Crystal, Symmetry, Case, Method, Computed band gap [eV]
rhombohedral ordered Hg0.8Zn0.2Se0.2Te0.8, "R3m, rhombohedral", -, r2SCANh, 0.0
CaSc2HfO6, P-6m2, -, AM05, 0.0
MgHg4S5, P3m1, -2% uniaxial strain along [1-100], HSE06 hybrid DFT, 0.7
monoclinic Ba4PtNi, "C2/m, monoclinic", constrained to the Ba4PtPd lattice, HSE06 hybrid DFT, 0.0